When BaMgRuIn2 (space group P4/mmm) is calculated with r2SCAN, the states at the Fermi level per eV per atom of its element (Ba 5d) is 0.82, the states at the Fermi level per eV per atom of its element (Ru 4d) is 0.53, the states at the Fermi level per eV per atom of its element (In 5s) is 0.012 and the states at the Fermi level per eV per atom of its element (In 5p) is 0.28.